First-principles data

DFT (LDA) predicts that PrSn3 [Pm-3m] has a formation energy of -0.6 eV per atom. In the lab, PrSn3 (Pm-3m) shows a formation enthalpy of -55.94 kcal/mol (AuCu3 type, 298 K, DTA).
DFT (r2SCAN) predicts that the (230) surface plane of Ag2CdSiS4 [Pc] (remark: perhaps lowered by a distortion) has a surface energy σ of 0.3 J/m2.
r²SCAN, against HSE06's band edges predicts that Mg replacing Bi (Mg_Bi) in Bi2TeO6 [Cmce] has a donor level below the CBM of 2.01 eV, an acceptor level position above Ev of 0.83 eV and a deepest defect energy level (above the VBM or below the CBM, whichever is closer) of 0.83 eV.
DFT (r2SCAN) predicts that a dilute solid solution of antimony in Hf2AlGe3 [Amm2] has a dissolution energy of antimony of 0.00 eV, a solution enthalpy ΔH_sol of Sb at the solid solubility limit of 0.36 eV, a Sb-induced volume change per dopant atom of 7.1 Å^3 and a ΔH_sol(saturation) − ΔH_sol(elemental reference) of 0.36 eV.
r²SCAN+rVV10 predicts that ScPd2Au [Pmmn] has a magnetization M of 0.0 μB/atom.
r²SCAN, against HSE06's band edges predicts that Na on Cd's site in Cd3BeO4 [Pmn21] has an acceptor level position above Ev of 0.59 eV and a deepest defect energy level (above the VBM or below the CBM, whichever is closer) of 0.59 eV.
DFT (r2SCAN) gives the (11-20) surface plane of Nb5Sn [P-3m1] a surface energy σ of 2.0 J/m2.
r²SCAN+rVV10 gives Ba3As4 [Fdd2] a ρ of 5.16 g cm⁻³, an energy relative to competing phases of -26 meV per atom and a cohesive energy (E_coh) of 3.91 eV per atom.
DFT (r2SCAN) gives the (210) surface plane of Ba3SnO4 [Pnma] a surface energy σ of 0.4 J/m2.
r²SCAN+rVV10 gives Na6LiBa2 [C2/m] a calculated E_gap of 0.0 eV.
HSE06+D3 gives MgGa2SiN4 [I-42m] a magnetization M of 0.0 μB/atom.
PBE0 predicts that Y8TcSi7O28 [P1] has a calculated E_gap of 3.3 eV.
r²SCAN+rVV10 predicts that Ca2Ti3O8 [C2/m] has a formation energy of -3.5 eV per atom.
DFT (r2SCAN) predicts that Sc3ZrN3 [I-43m] has a bulk modulus of 165 GPa.
DFT (r2SCAN) gives the (221) surface of Mn3Zn5 [Cmmm] (remark: on the first side of (221), next to Mn) a dissociation barrier of adsorbed H2O (r2SCAN) of 0.88 eV, a DFT-r2SCAN reaction barrier for H2O dissociation starting from the free molecule and clean surface of 0.42 eV, an E_ads(dissociated H2O, adjacent fragments, r2SCAN) of -1.36 eV and a r2SCAN transition-state energy for H2O dissociation of 0.419 eV.
r²SCANh gives Cd12Zn3SnS16 [I-43m] a formation energy of -0.8 eV per atom.